Computed values

According to LAK on r2SCAN geometries, an O atom (bonded to 1 In, 1 Ga and 1 Zn at 1.82 to 2.15 Å) in amorphous InGaZnO4 of low density (4.75 g/cm³) (defect-free, quenched sample 6) (remark: such values missed their lab check; a learned potential made the glass) has a C_Q(¹⁷O) of 3.69 MHz.

According to CCSD(T)//ωB97X-D3(BJ), the gas-phase dissociation RhF(NH2) → Rh(NH2) + F (remark: not checked against measurements; a ground state's spin is unsure) has a bond dissociation energy (BDE) at 0 K of 4.27 eV.

At the r2SCAN ΔSCF on r2SCAN+rVV10 geometries level, a C atom (in C3H9Si; bonded to 3 H and Si; one of 3 alike) of the adsorbed product of the step SiHMe3 → SiMe3* + H* on bare Ir(111) surface (adsorbate coverage of 0.98 per nm²) (remark: its lab check passed, but had no case like this; the product may have lower forms) shows a binding energy of the C 1s photoemission line (zero at the Fermi level, calibrated using one measured line) of 282.86 eV.

At the optB88-vdW//rev-vdW-DF2 level, an adlayer of C6H6 on Mo(111) (1.55 nm² cell) (remark: not checked against measurements; a forced packing, past saturation) shows an average binding energy per adsorbate at 3.2 per nm², with negative meaning bound of -0.96 eV.

According to TASK on r2SCAN geometries, GaAs (F-43m) with a substitutional cadmium concentration of 1.4×10²¹ cm⁻³ (6.25% of the gallium sublattice) (neutral dopants arranged periodically, fixed undoped r2SCAN cell, without spin-orbit interaction) (remark: not checked against measurements) has an E_VBM − EF of the pure host at equal hole concentration with a homogeneous compensating background charge of 0.362 eV.

According to rev-vdW-DF2, RhAl(110) slab with Al/Rh termination carrying adsorbed Al(N(CH3)2)F2 has a ΔZPVE on adsorption of 0.02 eV, a q_ads (Bader) of -0.32 e, an adsorption-induced work function shift Δφ for a surface area of 1.01 nm² per adsorbate of 0.02 eV and an ω_max of the adsorbate (harmonic) of 2983 cm-1.

At the r2SCAN+rVV10 level, a rutile cell of 8 TiO2 formula units with 2 Ti replaced with Ga and 1 O atom removed ((101) epilayer commensurately strained on IrO2, most stable atomic arrangement identified, sp. gr. P1) (remark: not checked against measurements; for one orientation of the dopants) shows an effective coordination number (ECoN) of Ti of 5.7, a maximum displacement d_max of Ti from its ideal site of 0.30 Å and a maximum displacement d_max of O from its ideal site of 0.25 Å.

According to RPBE on rescaled r2SCAN geometries, (111) cleavage of cubic Ag (#225) (split where the atomic layer spacing is 2.37 Å) (remark: not checked against measurements) has a relaxed work of separation W_sep in the 1×1 surface cell (both surfaces combined) of 1.112 J m-2, a sum of the unrelaxed surface energies of the two cleavage faces (γ1 + γ2) of 1.114 J m-2 and an ideal cleavage strength (rigid separation, estimated at the opening where the r2SCAN stress peaks) of 8.53 GPa.

According to r2SCAN meta-GGA, an O atom (bonded to 1 In and 3 Zn; 3.34 Å from the defect) at an O vacancy holding two H (charge +2; as one H on metal and a hydroxyl; the missing O was bonded to 2 In, 1 Ga and 1 Zn; nearest metals Ga at 1.7 Å, In at 2.2 Å, Zn at 2.6 Å, In at 2.7 Å and Ga at 3.7 Å) in amorphous In-Ga-Zn oxide (In:Ga:Zn = 1:3:2) (remark: not checked against measurements; a learned potential made the glass; without the cell's charged background, about 0.2 eV higher per unit of positive charge; with the core hole its sign may differ) has an initial-state O 1s binding energy relative to the average for oxygen in the defect-free film of -0.39 eV and an O 1s BE shift (initial state only, same atom, defective minus pristine) of 0.11 eV.

According to HSE06 hybrid DFT, Hf0.5Zr0.5O2:(Ca,W) in the polar Pca2₁ phase, on 6.25% and 6.25% of cation sites respectively (unstressed, one Hf14Zr14Ca2W2O64 special quasi-random structure, single-domain, long axis labelled 1, positive 3 along the polarization relative to the fluorite parent phase) (remark: not checked against measurements) has an elastic stiffness constant C11 of 300 GPa, an elastic stiffness constant C22 of 377 GPa, an elastic stiffness constant C33 of 376 GPa, an elastic stiffness constant C23 of 120 GPa, an elastic stiffness constant C13 of 85 GPa and an elastic stiffness constant C12 of 111 GPa.

According to HSE06 hybrid DFT, a substitutional O impurity at the C site neighboring a Si vacancy defect in 4H-SiC (#186) (4H polytype, charge +1, spin 3/2, on the hexagonal site of C and the quasi-cubic site of Si, about Cs symmetry, nucleus: Si with 4 C at 1.85 to 1.89 Å, 1.85 Å from the atom with the most spin, mean of 4 alike) (remark: a state with opposed spins is lower; not HSE06's ground state; the isotropic part lacks core polarization) has an eigenvalue of A(²⁹Si) closest to zero of 10.2 MHz, a ²⁹Si A-tensor principal component of second-largest magnitude of 10.7 MHz and a largest-magnitude principal value of the ²⁹Si hyperfine tensor of 11.2 MHz.

At the r2SCAN meta-GGA level, W interstitial migration in orthorhombic TiSi2 (#70) (lattice parameters a < b < c) shows a m_W at the TS of 0.0 Bohr magnetons, a defect relaxation volume in the saddle-point configuration of 24.6 Å^3, a d_min(W-Si) at the TS of 2.37 Å and a d_min(W-Ti) at the TS of 2.45 Å.

At the HSE06 on r2SCAN geometries level, a Zn atom (bonded to 4 O at 1.88 to 2.17 Å) in amorphous In-Ga-Zn oxide (In:Ga:Zn = 2:1:3) (defect-free, quenched sample 2) (remark: such values missed their lab check; a learned potential made the glass) shows a ⁶⁷Zn NQCC (C_Q) of -33.6 MHz.

At the optB88-vdW//r2SCAN+rVV10 level, the reaction OH* + Hacac → acac* + H2O (Hacac = acetylacetone (enol)) on a-Ta2O5 (4.7 OH/nm²) (lateral cell area: 1.27 nm²) (remark: r2SCAN+rVV10 missed its lab check on barriers; one patch of a glass that a learned potential made; the slab has a lower form) shows an activation barrier from the adsorbed state of 0.33 eV and an ETS relative to the separated reactants of -1.13 eV.

According to B3LYP-D4/C-PCM with no outer waters, the water-solvated [Ce(NH3)(H2O)8]⁴⁺ cation (tricapped trigonal prismatic, singlet) has a maximum harmonic vibrational wavenumber of 3818 cm-1.

According to LC-ωPBE-D3(BJ)/SMD//B3LYP-D4, the aqueous cleavage of the Si-O bond of Si(OH)-O at a corner of the cage Si4O6, whose other corners bear H (a cluster model of SiO2) by water (3 additional explicit water molecules, pure water, associative pathway, not the lowest one found) (remark: this method missed its lab check) has a Gibbs free energy barrier at 25 °C (largest rise from the reactants or any preceding minimum) of 66.8 kJ/mol.

According to rev-vdW-DF2, the band of the O-H stretch of hydrogen-bonded OH bonded to two Al (the lower in wavenumber of 2 such; one mode per cell) at the reacting site after the step O-H* + O-MoF5* → (O)2MoF4* + HF (earlier: MoF6 binds at O-H and loses F as HF) on hydroxylated alpha-Al2O3 (0001) carrying 15.3 × 10¹⁴ bridging OH/cm² (lateral cell size 1.4 nm²) (remark: not checked against measurements; the product may have lower forms) has an absolute IR intensity A per cell (E-field perpendicular to the surface) of 47 km/mol.

At the HSE06 hybrid DFT level, an N dangling bond (backed by two Ga and one Al) near the interface of Si3N4 on the polar faces of Al0.25Ga0.75N (1.0 Å into the Al0.25Ga0.75N from interface 2, the N face, (000-1), of Al0.25Ga0.75N against Si3N4, total charge +1, reaction: N-H + H on an anion → bare N + H2) (remark: one path at one site in one model; the bonds that change differ from those named; the H2 is bound to the site; the path dips below its start; a lower spin state wasn't relaxed; not checked against measurements) shows a reactant-state energy relative to the separated neutral dangling bond, H2 gas molecule and hole at the top of the Al0.25Ga0.75N valence band of -5.44 eV.

According to rev-vdW-DF2 with spin-orbit coupling, a 4-layer stack of WSe2 in AbA BcB CaC AbA stacking (sites lettered from the bottom, anions in capitals) (remark: not checked against measurements) has a mean electrostatic potential at the atomic positions in layer 2 referenced to that in layer 1 (bottom layer counted first) of -42.5 mV, a mean electrostatic potential at the atomic positions in layer 3 referenced to that in layer 2 (bottom layer counted first) of -53.2 mV and a mean electrostatic potential at the atomic positions in layer 4 referenced to that in layer 3 (bottom layer counted first) of -61.5 mV.

According to r2SCAN + Boltzmann transport, Pd/Si-terminated Fe2P-type Pd2Si(0001) with 12.4 O atoms per nm², deposited at random and annealed (mean of 2 samples, cut with its top layer 1.75 Å above the next (Pd/Si) layer, termination variant 1, 145 Å² surface cell) (remark: this method missed its lab check on pure metals; some of the deposited atoms didn't stay) has a degree of diffuse electron scattering, 1 - p (0 when purely specular) of 0.529 and a (ρ − ρ_bulk)·d per surface of a thick film of 26.40 μΩ cm nm.

At the rev-vdW-DF2//r2SCAN+rVV10 level, the reaction O-H* + AlCl3 → O-AlCl2* + HCl (first ligand exchange) on a-HfO2 with 6.7 OH/nm² (1.19 nm² slab cell) (remark: not checked against measurements; a more strongly bound state lies off this path; one patch of a glass that a learned potential made) shows a precursor-state adsorption energy before reaction (negative = bound) of -2.45 eV.

According to r2SCAN with HSE06 band edges, a substitutional Bi impurity at the Pb site in macedonite (PbTiO3) (best-case growth conditions for incorporation, μ_Bi = 0 eV and μ_Pb = -0.45 eV with the elemental standard states as zero) (remark: not checked against measurements) has an E_form at the VBM (q = +1) of -1.74 eV, an E_form at the VBM (q = 0) of 1.22 eV and a ΔHf (EF = E_VBM + Eg/2) of -0.21 eV.

According to optB88-vdW//rev-vdW-DF2, PH3 adsorbed on Al/Co-terminated CoAl(110) (remark: the same calculation in rev-vdW-DF2 missed its lab check) has a binding energy to the surface (negative if bound) of -1.62 eV.

According to PW6B95-D3(BJ)//ωB97X-D3(BJ), the gas-phase oxygen transfer MoO2Cl2 + CO → MoOCl2 + CO2 (remark: the same calculation in ωB97M-V missed its lab check on activation energies) has an enthalpy barrier at 298 K with respect to the free reactants on the triplet potential energy surface of 245.5 kJ/mol.